Ge3C (space group C2/m), biaxially strained by +2% in the (010) plane
functional: r2SCAN meta-GGA
density of states within about 0.2 eV of the Fermi energy: 0.054 states/eV per atom
E_strain: 10.00 meV per atom
mean in-plane stress σ∥ (positive = tensile): 4.595 GPa

IrCoNiSi6 (space group P3m1), under an applied pressure of 4.5 GPa
functional: DFT (PBEsol)
density of states within about 0.2 eV of the Fermi energy: 0.237 states/eV per atom

TaNb3N4 (space group C2/m)
functional: DFT (PBE)
density of states within about 0.2 eV of the Fermi energy: 0.426 states/eV per atom

PtNiAl2 (space group Pmn21)
functional: DFT (PBEsol)
density of states within about 0.2 eV of the Fermi energy: 0.351 states/eV per atom

η-Hf3N2 (space group R-3m), -1% [0001] uniaxial strain
functional: DFT (PBE)
density of states within about 0.2 eV of the Fermi energy: 0.308 states/eV per atom
E_strain: 1.440 meV per atom
longitudinal stress in uniaxial tension (+) or compression (−): -3.337 GPa

Ag2Sn3 (space group P-3m1), -3% uniaxial strain along [11-20]
functional: LAK
density of states within about 0.2 eV of the Fermi energy: 0.415 states/eV per atom

HfMoN2 (space group P4/mmm)
functional: DFT (PBEsol)
density of states within about 0.2 eV of the Fermi energy: 0.604 states/eV per atom
Fermi-surface average of vF: 5.090 10⁵ m/s

AlVSe4 (space group Cmmm), under an applied pressure of 5 GPa
functional: DFT-LDA
density of states within about 0.2 eV of the Fermi energy: 0.517 states/eV per atom

RbCuScN2 (space group P-4m2), +3% [100] uniaxial strain
functional: r2SCAN meta-GGA
density of states within about 0.2 eV of the Fermi energy: 0.218 states/eV per atom
spin polarization around the Fermi energy: 25.00 %
maximum local spin moment: 0.328 Bohr magnetons

RhCu2Al6 (space group C2/m), at 5 GPa
functional: r2SCAN meta-GGA
remark: doubtful
density of states within about 0.2 eV of the Fermi energy: 0.259 states/eV per atom

Ni2CoSn (space group Fm-3m)
functional: rSCAN
density of states within about 0.2 eV of the Fermi energy: 1.485 states/eV per atom
Fermi-surface average of vF: 1.950 10⁵ m/s
spin polarization around the Fermi energy: -69.32 %
maximum local spin moment: 1.788 Bohr magnetons

ordered Ta0.5Nb0.5Co2 (space group F-43m), uniaxial strain ∥ [001]: +2%, transverse dimensions constant
functional: DFT (PBEsol)
density of states within about 0.2 eV of the Fermi energy: 1.526 states/eV per atom
spin polarization around the Fermi energy: -10.66 %
maximum local spin moment: 0.248 Bohr magnetons
E_strain: 5.666 meV per atom
longitudinal stress in uniaxial tension (+) or compression (−): 7.627 GPa

Pt2Ru2GeSi3 (space group Pm), -1.5% biaxial strain in the (001) plane
functional: DFT (PBE)
remark: doubtful
density of states within about 0.2 eV of the Fermi energy: 0.087 states/eV per atom

ScTa2V (space group Pmm2)
functional: r2SCAN meta-GGA
density of states within about 0.2 eV of the Fermi energy: 0.979 states/eV per atom
Fermi-surface average of vF: 3.219 10⁵ m/s

NbTaC2 (space group R-3m)
functional: DFT (PBEsol)
density of states within about 0.2 eV of the Fermi energy: 0.359 states/eV per atom

NiSi (space group Pmmn), -0.75% uniaxial strain along [100]
functional: DFT (PBEsol)
density of states within about 0.2 eV of the Fermi energy: 0.272 states/eV per atom
Fermi-surface average of vF: 5.900 10⁵ m/s
E_strain: 0.180 meV per atom
longitudinal stress in uniaxial tension (+) or compression (−): -0.667 GPa

CSi2 (space group P-3m1), +1.5% uniaxial strain along [11-20], other dimensions held
functional: GFN1-xTB (tight binding)
remark: doubtful: it relaxed to a cell whose proportions differ from the given one's by over 8%
density of states within about 0.2 eV of the Fermi energy: 0.145 states/eV per atom
E_strain: 2.022 meV per atom
longitudinal stress in uniaxial tension (+) or compression (−): 3.193 GPa

VNb3N4 (space group R-3m), under an applied pressure of 4 GPa
functional: r2SCAN meta-GGA
density of states within about 0.2 eV of the Fermi energy: 0.583 states/eV per atom

Ir2PtCuAl4 (space group Pm), +2% [100] uniaxial strain
functional: DFT (PBE)
density of states within about 0.2 eV of the Fermi energy: 0.450 states/eV per atom
E_strain: 2.187 meV per atom
longitudinal stress in uniaxial tension (+) or compression (−): 2.174 GPa

Ba2FeTaO6 (space group P4/mmm), biaxially strained by -1.5% in the (001) plane
functional: DFT (PBE)
remark: not the ground state
density of states within about 0.2 eV of the Fermi energy: 0.230 states/eV per atom
spin polarization around the Fermi energy: -53.82 %
maximum local spin moment: 3.409 Bohr magnetons
mean in-plane stress σ∥ (positive = tensile): -4.544 GPa

CuBiO3 (space group R-3c), under an applied pressure of 6 GPa
functional: DFT (PBEsol)
remark: doubtful
density of states within about 0.2 eV of the Fermi energy: 0.300 states/eV per atom

Ag2NiSn (space group Pmn21), biaxially strained by -2.4% in the (010) plane
functional: DFT (PBE)
density of states within about 0.2 eV of the Fermi energy: 0.462 states/eV per atom

NbPtNi (space group Imm2)
functional: DFT-LDA
density of states within about 0.2 eV of the Fermi energy: 0.674 states/eV per atom
Fermi-surface average of vF: 4.631 10⁵ m/s
polycrystalline shear modulus in the Voigt-Reuss-Hill approximation: 91.92 GPa
VRH Young's modulus: 247.4 GPa
Hill-averaged Poisson ratio: 0.346
polycrystalline longitudinal elastic wave velocity vl: 5.314 km s⁻¹

B2 HfCo
functional: r2SCAN meta-GGA
remark: not the ground state
density of states within about 0.2 eV of the Fermi energy: 0.389 states/eV per atom
Fermi-surface average of vF: 5.717 10⁵ m/s
spin polarization around the Fermi energy: 63.48 %
maximum local spin moment: 1.420 Bohr magnetons